DFT (r2SCAN) gives GaAl2P2N [Imm2] a lowest optical phonon frequency at Γ (imaginary shown as negative) of 117.8 cm^-1, a directionally averaged lattice thermal conductivity κ$_{L}$ at 300 K of 25.31 W/(m K) and a directionally averaged lattice thermal conductivity at 300 K without isotope scattering of 25.68 W/(m K).
DFT (LDA) predicts that HfZrB2 [P4/mmm] has a lowest optical phonon frequency at Γ (imaginary shown as negative) of 142.2 cm^-1.
hybrid DFT (HSE06) gives MgCdHgMnO$_{4}$ [Cm] (remark: not the ground state) a calculated bandgap energy of 0.00 eV.
DFT-PBEsol gives InAlN$_{2}$ [I$\bar{4}$2d] (uniaxially strained by -1.5% along [001], zero transverse strain) a calculated bandgap energy of 1.37 eV. In experiments on Al0.5In0.5N (alloy, wurtzite, P63mc), the optical gap is 2.56 eV (film, sputtered on sapphire, degenerate n-type 10^20-10^21 cm-3, Burstein-Moss shifted).
r²SCAN+rVV10 gives NbTe2 [R3m] an average DOS within approximately ±0.2 eV of the Fermi level of 0.937 states/eV per atom and a mean Fermi speed of 2.594 10⁵ m/s.
DFT (r2SCAN) predicts that LiCa2AgBr6 [R3] (+1.5% uniaxial strain along [1-100]) has a lowest optical phonon frequency at Γ (imaginary shown as negative) of 43.61 cm^-1.
BEEF-vdW gives La$_{2}$Ru$_{4}$Si$_{3}$GeN$_{2}$ [Amm2] an E$_{form}$ of -0.78 eV per atom.
DFT (r2SCAN) gives AgNaSn$_{2}$Br$_{6}$ [R3] (constrained to the AgNaSn$_{2}$Cl$_{6}$ lattice) a lowest optical phonon frequency at Γ (imaginary shown as negative) of 31.55 cm^-1.
DFT (r2SCAN) gives HfZnAl$_{2}$ [P4/mmm] an atomic volume of 16.3 Å^3/atom.
hybrid DFT (HSE06) gives InAl3P2Sb2 [Cmm2] a lattice constant a of 8.321 angstrom, a cell length b of 8.382 angstrom, a cell parameter along the c axis of 5.928 angstrom, a mass density of 4.027 g/cm3, a mean nearest-neighbour distance of 2.500 angstrom and a mean bond length at the Sb site for 4-fold coordination of 2.657 angstrom.
PET-OMat-S (machine-learned potential) predicts that Pd$_{8}$NiPt [Cmmm] has an E$_{form}$ of -0.01 eV per atom.
evGW0@PBEsol predicts that Ca$_{2}$MgSe$_{3}$ [P$\bar{3}$m1] has a calculated bandgap energy of 3.93 eV.
DFT-PBEsol predicts that Ba3Zr2PbO9 [P-3m1] (-2.25% biaxial strain in the (0001) plane, other dimensions held) has a strain energy per atom of 17.42 meV/atom and an average in-plane stress (tensile positive) of -8.765 GPa.
LAK gives Cd$_{5}$S$_{4}$Se [R3m] (at 2 gigapascals) a calculated E$_{g}$^dir of 1.577 eV.
DFT (LDA) predicts that Li$_{3}$GaI$_{4}$ [I4/mmm] has an E$_{form}$ of -1.26 eV per atom.
PET-OMAD-S+D3(BJ) (machine-learned potential) gives SiTe [Cmc2$_{1}$] (ε$_{biax}$ = -1% in the (010) plane) (remark: doubtful: it relaxed to a cell whose proportions differ from the given one's by over 8%) an atomic volume of 25.0 Å^3/atom.